Compound & Case & Method & Result \\
\hline
bare (100)-oriented MgO surface & recoil ejection of O from the surface, θ = 50° from the outward normal, φ random over open azimuths, highest atom O with 5 O-Mg surface bonds, E$_{R}$ = 13.41 eV, 1.41 nm² cell, T = 0 K, one trajectory & r²SCAN molecular dynamics & outward normal displacement of O at t = 55.8 fs 3.56 angstrom; outward normal displacement of O at t = 67.3 fs 4.02 angstrom \\
pristine TiN(100) after an uptake of 8.4 O atoms nm⁻² & recoil ejection of O from the surface, one trajectory with 11.04 eV imparted along the outward normal to the topmost atom, O, held to the surface by 2 O-Ti bonds, 0.71 nm² surface cell at 0 K & r²SCAN molecular dynamics & outward normal displacement of O at t = 51.16 fs 3.54 angstrom; outward normal displacement of O at t = 62.3 fs 4.02 angstrom \\
fluorinated anatase TiO2(101), with 5.2 terminal F and 5.2 bridging F per nm² & recoil ejection of O from the surface, kick along the outward normal to the O atom, which has 3 O-Ti bonds to the surface and lies 1.99 Å below the highest atom, 1.16 nm² cell at 0 K, one trajectory after a recoil of 11.64 eV & r²SCAN molecular dynamics & outward normal displacement of O at t = 61.01 fs 3.50 angstrom; outward normal displacement of O at t = 88.01 fs 4.03 angstrom \\
monoclinic ZrO$_{2}$(001) after fluorination, with 7.5 bridging F per nm² & recoil ejection of O from the surface, O atom 1.75 Å below the topmost atom, with 3 O-Zr bonds to the surface, 12.27 eV recoil along the outward surface normal, 1.07 nm² cell, 0 K, single trajectory & r²SCAN molecular dynamics & outward normal displacement of O at t = 43.21 fs 3.55 angstrom; outward normal displacement of O at t = 55.35 fs 4.07 angstrom; outward normal displacement of O at t = 67.43 fs 4.50 angstrom; outward normal displacement of O at t = 84.11 fs 5.00 angstrom \\